r²SCAN+rVV10 run on rhombohedral OsLi2Cl6 (space group No. 148), Zn_Li center, 1 in 8 finished: lattice constant a = 6.167 Å, lattice constant c = 17.11 Å, mean distance from the doped site to its 6 nearest neighbours = 2.462 Å, change in volume per atom = 0.553 %
HSE06 run on zirconium tungstate (ZrW2O8), N_O center (1-fold site) in a sheet, 1 in 24 finished: lattice constant a = 5.882 Å, height between the outermost atoms = 6.911 Å, mean distance from the doped site to its nearest neighbour = 1.788 Å, change in area per atom = -0.516 %